DFT results

Compound	Symmetry	Method	Result
HfSnSe2S	No. 31	HSE06+D3	calculated direct gap Eg^dir 1.14 eV; ρ 6.68 g/cm³; E_compound − E_competing phases 20 meV atom⁻¹
Cs2AgSbCl6	No. 99	r2SCAN+rVV10	net magnetization 0.0 μB/atom